Calculations on the (100) Na2CuAs surface in Cmcm, #63 with r²SCAN yield a valence band maximum below the vacuum level of 2.4 eV. Calculations on Al5Si in P4/mmm, #123 (spin-orbit: if heavy) with r²SCAN yield a logarithmic average phonon frequency ω_log in r2SCAN, including any spin-orbit correction of 18.7 meV, a clean-limit London penetration depth (r2SCAN, with any spin-orbit correction) of 22 nm, a coherence length ξ of the defect-free superconductor from r2SCAN, with any correction for spin-orbit interaction of 202 nm, a relative spread of the superconducting gap over the Fermi surface (r2SCAN, with any SOC correction) of 161 % and a r2SCAN λ⟨ω²⟩ with spin-orbit correction where applied of 431 meV². Calculations on Hf3ZrBN3 in Pm-3m, #221 with the Boltzmann equation for a metal (on r²SCAN's electron-phonon coupling, with PBEsol's spin-orbit correction) yield a conduction-electron mean free path at 300 K calculated with r2SCAN plus any correction for spin-orbit interaction of 6.0 nm, a phonon-limited electrical resistivity at 300 K (r2SCAN, including any spin-orbit correction) of 21.91 micro-ohm cm, a r2SCAN resistivity of a square wire of width 8 nm at 300 K, including any spin-orbit correction of 33.2 micro-ohm cm, a Drude relaxation time at 300 K (r2SCAN, with any spin-orbit correction) of 7.2 fs, a resistivity anisotropy ρ_max/ρ_min of 1.00 and an electron-phonon resistivity at 300 K along the direction of highest conductivity of 21.91 micro-ohm cm. Calculations on CaMgS2 in R-3m with Boltzmann equation in r²SCAN yield an anisotropy factor κ_lat(max)/κ_lat(min) at T = 300 K from the BTE with the r2SCAN meta-GGA of 1.18, a smallest principal value of the lattice thermal conductivity tensor at 300 K from the Boltzmann transport equation with r²SCAN of 8.94 W/(m·K), an average frequency-normalised phonon broadening at 300 K at the r2SCAN level of 1.3 % and an average κL at 300 K (BTE, r2SCAN) of 9.48 W/(m·K). With Meep, on r²SCAN, we obtain for ThFe2Ge2 in I4/mmm, #139 an ER of the wire-grid polarizer (WGP) at 365 nm of 28.6 dB and a wire-grid transmittance T at λ = 365 nm of 65 %. Calculations on ZrTiInN in P-3m1, #164 with HSE yield a maximum local moment m_max of 0.10 μ_B and a volume magnetization μ0M of 0.03 T. With r²SCAN, with independent particles, we obtain for GdZnIn2 in C2/m, #12 (gap: HSE06, wavelength: 248, period: 100, width: 30, height: 150) a real part of the film's complex refractive index at 248 nm of 1.12 and a thin-film extinction coefficient (k) at λ = 248 nm of 2.73. With HSEsol, we obtain for Tl3NbSe4 in I-43m, #217 an ion-clamped dielectric constant of 7.67, a frequency of the lowest Γ-point optical mode of 30 cm⁻¹ and a highest zone-centre vibrational frequency including the LO shift of 332 cm⁻¹. Calculations on the (11-1) Ag2HgSiTeSe3 surface in Cm, #8 with r²SCAN+rVV10 (remark: perhaps lowered by a distortion) yield a surface energy of 0.4 J/m². Calculations on MgCdGe2As4 in I-4 with r²SCAN yield an elastic shear modulus of 30 GPa and a Young's modulus of elasticity of 78 GPa. With r²SCAN+rVV10, we obtain for the (112) TiFePd6 surface in P4/mmm, #123 a surface energy of 2.1 J/m². With r²SCAN, we obtain for Sc6WO12 in R-3, #148 an ion-clamped dielectric constant of 4.82, a frequency of the lowest Γ-point optical mode of 135 cm⁻¹, a highest zone-centre vibrational frequency including the LO shift of 840 cm⁻¹ and a mean wavenumber of the polar vibrational modes of 196 cm⁻¹. With r²SCAN, we obtain for La2AlSi3 in Imm2, #44 an E_form of -0.7 eV/atom. With Boltzmann equation in PET-MAD, on a structure that the potential relaxed and DFT didn't, we obtain for ordered CuInSe0.5S1.5 in C2, #5 (temperature: 300) a mean phonon thermal conductivity κph at 300 K from the Peierls-Boltzmann equation with a learned interatomic potential of 5.27 W/(m·K), a κph at 300 K along the most thermally conductive direction, from the BTE using a machine learning potential (MLP) of 6.01 W/(m·K), a lattice thermal conductivity along the least conductive direction at 300 K (BTE, machine-learned potential) of 4.85 W/(m·K), a κL anisotropy (max/min) at 300 K from the phonon BTE with an ML potential of 1.24, an average lattice thermal conductivity without isotope scattering at 300 K from the Boltzmann transport equation with a machine-learned interatomic potential of 5.29 W/(m·K) and an average phonon broadening relative to mode frequency at 300 K from the BTE with a machine-learning force field of 3.24 %. With an independent-particle absorption spectrum (r²SCAN, shifted to HSE06's gap), we obtain for Sb4Se3S3 in Pmc21 a calculated absorption onset relative to the band gap of 0.08 eV, a birefringence (λ = 589 nm) of 1.704 and a refractive index at 589 nm of 5.23. With Boltzmann equation in r²SCAN, with Cd's mass set to 65, we obtain for CuCdGaS3 in Cm, #8 (temperature: 300, mass of: Cd, mass: 65.0) a relative coherence contribution to the lattice thermal conductivity at 300 K (BTE, r2SCAN, one element's mass changed) of 1.87 %, a four-phonon scattering fraction for heat-carrying modes at 300 K from the Boltzmann transport equation with r2SCAN and an altered atomic mass for one element of 18.0 %, a phonon mean free path at 50% cumulative lattice thermal conductivity at 300 K (BTE, r2SCAN, one element's mass changed) of 117.5 nm, a BTE-calculated LTC along the a axis at 300 K using r2SCAN with one element assigned a different mass of 6.15 W/(m·K), a b-direction κph at 300 K from the Peierls–Boltzmann equation at the r²SCAN level, with one element assigned a different atomic mass of 7.70 W/(m·K) and a κL along c at 300 K (r2SCAN BTE, mass of one atomic species changed) of 5.99 W/(m·K).